Computed values

The reaction Si-O + HBr → Si-Br + H-O of one molecule with one Si-O bond in amorphous SiO2 of ordinary density, built by bond switching (at one 1.64 Å bond picked for a low transition state, with the attacked Si bonded to 4 O, and the leaving O to 2 Si at an angle of 113° to the bond) was studied in r2SCAN on r2SCAN+rVV10 geometries (remark: the same calculation in r2SCAN+rVV10 missed its lab check on reaction energies; the glass is a bond-switching model), where its reaction energy ΔE referenced to the isolated molecule and the bare glass, negative if favorable equals 0.80 eV.
the elementary step CH3CH2OH* + Cl* ⟶ CH3CH2O* + HCl* on Cl-precovered Ir(111) at 7.8 Cl per nm² (supercell area of 1.03 nm²) was studied in r2SCAN+rVV10//rev-vdW-DF2 (remark: not checked against measurements; the layer rearranges into a higher form than its reference, and a lower one may exist; the search may have missed a lower arrangement of the layer), where its reaction energy for separately adsorbed reactants and products equals 1.16 eV.
Within rev-vdW-DF2, N2H4* → 2 NH2* on CH2CHCH2-precovered Rh(211) (2.8 CH2CHCH2/nm²) (supercell area of 1.07 nm²) (remark: not checked against measurements) is found to have a reaction energy for separately adsorbed reactants and products of -1.62 eV.